Simulation summary

With PBEsol, we obtain for the junction in Si obtained by diffusing P from a 55 nm surface layer at 1×10²¹ cm⁻³ into a substrate with 5×10¹⁸ cm⁻³ B for 0.001 s at 1250 °C with 5 times as many interstitials a sheet resistance of 81.8 Ω/sq and an active dopant at the surface of 42.6 10¹⁹ cm⁻³.
Calculations on tetragonal LaTiTa5Mo3 (P4/nmm) with r2SCAN yield a calculated band gap of 0.00 eV.
With optB86b-vdW, we obtain for monoclinic ordered Hf0.5Ti0.5Se2 (P2/m) an energy of formation of -1.23 eV per atom.
Calculations on Al2O3: α-Al2O3 with 1 Ga and 1 O added, and 1 Al removed, structure 140101 with PBEsol yield an energy from the start of -0.26 eV.
With PBEsol, we obtain for Si: the Si(001) surface with 4 N and 2 H added, structure 2dc0de an energy from the start of -6.40 eV.
With r2SCAN, we obtain for a cubic Li2RuGe(110) slab (F-43m) a work function of 3.39 eV.
Calculations on cubic CaAuBi with PBE yield a calculated band gap of 0.00 eV.
Calculations on tetragonal BaRhPb (P4/nmm) with PBE yield a net moment of 0.00 μB per atom.